DFT results

According to r2SCAN+rVV10 with HSE06 band edges, a selenium-site vacancy (VSe) in Bi2O2Se (#15) (remark: further charges may be stable; From another starting structure this defect rearranged the whole cell, so a lower form exists, its energies are upper limits, and its levels may be wrong) has a (+2/+1) CTL above the VBM of 1.60 eV, a (+2/+1) CTL below the CBM of 0.01 eV, a (+1/0) CTL above the VBM of 1.61 eV and a (+1/0) CTL below the CBM of 0.00 eV.
At the r²SCAN level, the (101) surface plane of BaFe2P2 (#139) (terminated by half a layer of Ba, with Fe beneath) shows a sphere-integrated magnetic moment of the topmost iron atoms of 2.57 μB.
At the DD-RSH-CAM level, a niobium substitutional on silicon (NbSi) in alpha-Si3N4 (multiplicity 6, Wyckoff letter c, fractional position 0.08, 0.51, 0) shows a (+1/0) CTL above the VBM of 3.29 eV, a (+1/0) CTL below the CBM of 4.01 eV, a (0/-1) CTL above the VBM of 4.48 eV, a (0/-1) CTL below the CBM of 2.81 eV, a (-1/-3) CTL above the VBM of 6.39 eV and a (-1/-3) CTL below the CBM of 0.90 eV.
At the HSE06 level, a random alloy of Sb2S2.688Se0.312 (#62) shows a computed band gap Eg of 1.77 eV.